Computed values

| crystal | symmetry | case | method | remark | result |
|---|---|---|---|---|---|
| TiSSe | P63mc | - | PET-MAD-S 1.6 (machine-learned potential) | doubtful: it includes the strain energy of another functional's geometry | heat of formation -1.25 eV/atom |
| CdO | Fm-3m | Al substituting for Cd, 1 in 16 | r2SCAN | - | substitution energy -3.55 eV |
| AgAl5 | No. 12 | - | PBE | - | V/N 16.7 A^3/atom |
| GaBPAs | No. 160 | - | PBEsol | - | density of states N(E) averaged over approximately EF ± 0.4 eV 0.107 states/eV per atom |
| RbAu3Se2 | No. 164 | antimony replacing selenium, 16.7% Sb doping | PBEsol | doubtful | unit cell dimension a 5.938 Å; length of lattice vector c 5.512 Å; lattice volume change on a per-atom basis -0.328 % |
| In2GaAs2Sb | P3m1 | neutral As-on-Sb antisite, 24-atom cell | LAK | - | density of states N(E) averaged over approximately EF ± 0.4 eV 0.033 states/eV per atom |
| GeSi5N8 | No. 6 | neutral native nitrogen interstitial, calculated in a cell of 42 atoms | PBE | - | net spin magnetisation per cell 1 Bohr magnetons; maximum spin magnetic moment on a single atom 0.197 Bohr magnetons |
| InGaSe2 | P-3m1 | sheet, 3 layers | r2SCAN+D3(BJ) | doubtful | ionization energy 5.83 eV |
| Hg3Zn3Te5Se | No. 157 | - | PBE0 | doubtful: it includes the strain energy of another functional's geometry | mixing energy relative to HgZnSe2 and HgZnTe2 in the P3m1 structure 9.963 meV atom⁻¹ |
| Tl3AsSe2S | No. 8 | - | HSE06 | - | computed energy band gap 1.51 eV |
| Sn3S2Se4 | No. 146 | nanosheet, 2-layer | r2SCAN+D3(BJ) | doubtful | EA 5.39 eV |
| CdZnSSe(11-20) surface | No. 156 | film thickness 8.2 Å | PBEsol | - | EA 4.15 eV |
| FeB-type TiSi | Pnma | - | vdW-DF-C09 | - | density of states N(E) averaged over approximately EF ± 0.2 eV 0.307 states/eV per atom |
| WSeTe | No. 187 | neutral tellurium-on-selenium antisite, 24-atom supercell at -0.5% (0001) epitaxial strain | LDA | - | computed max. energy gap near EF 0.678 eV; computed energy gap between occupied and unoccupied states 0.678 eV |
| Co(001) surface | No. 225 | film thickness 8.7 Å | PBE | - | density of states N(E) averaged over approximately EF ± 0.2 eV 1.118 states/eV per atom; spin polarisation in the vicinity of the Fermi level -74.22 %; maximum spin magnetic moment on a single atom 1.852 Bohr magnetons |
| Ge3Si3N8 | No. 143 | neutral nitrogen vacancy (site 3 of 8), 28-atom supercell, referenced to the pure elements | PET-OMat-S (machine-learned potential) | - | ΔEf 4.81 eV |
| TiSnP2N6 | No. 44 | - | PBE | - | orientationally averaged effective hole mass (harmonic average) 0.898 m0; modulus of rigidity (Hill average) 56.43 GPa; Young's modulus (Voigt–Reuss–Hill average) 151.6 GPa; highest phonon frequency at q = 0 for the cell used in the calculation 1047 cm-1; mixing energy relative to TiPN3 and SnPN3 in the Amm2 structure 15.69 meV atom⁻¹; polycrystalline Poisson's ratio ν (Hill average) 0.343 |
| InGa3As2Sb2 | P3m1 | neutral Sb-on-As antisite (next to 3 Ga and 1 In), under +1.6% of biaxial strain in the (0001) plane, 32-atom cell, from the pure elements | PBE | - | ΔEf 0.12 eV |
| PdSeS | No. 29 | - | SCAN | doubtful | density of states N(E) averaged over approximately EF ± 0.4 eV 0.143 states/eV per atom |
| BiSbSeTe2 | No. 160 | nanosheet, 1-layer | r2SCAN+rVV10 | - | me* 0.14 m0 |
| Ti2NbTa2C5 | No. 160 | - | SCAN | - | density of states N(E) averaged over approximately EF ± 0.4 eV 0.297 states/eV per atom |
| Zn5S2Se2Te | No. 44 | - | PBEsol | doubtful | direction-averaged optical dielectric constant 7.331; directionally averaged long-wavelength refractive index 2.708 |
| Ba2CdAs2(100) surface | No. 36 | film thickness 4.6 Å | HSE06@PBE | - | computed minimum direct band gap 1.552 eV |
| LiInSe2(010) surface | No. 33 | film thickness 8.6 Å | PBEsol+D3 | doubtful: it includes the strain energy of another functional's geometry | γ_surf 0.53 J/m² |